DFT results

compound; case; functional; remark; activation energy Ea (reference: reactants adsorbed separately) [eV]
the reaction Mo((CH3)3CN)2Cl2* + H* → Mo((CH3)3CN)2Cl* + HCl* on Mo(110); -; r²SCAN+rVV10//rev-vdW-DF2; "the same calculation in rev-vdW-DF2 missed its lab check; probably too high; only an estimate, as no saddle converged; the top lies below the separated reactants or products"; 2.40
reaction Ru(C2H5)Cp(CO)2* + O* → Ru(C2H5)Cp(CO)* + CO2* on Ru(0001) precovered with 5.0 O per nm²; 1.59 nm² cell; r²SCAN+rVV10//rev-vdW-DF2; "the same calculation in rev-vdW-DF2 missed its lab check on clean surfaces' barriers; the barrier may be too low, as DFT didn't follow the whole path; DFT didn't follow the whole path"; 1.47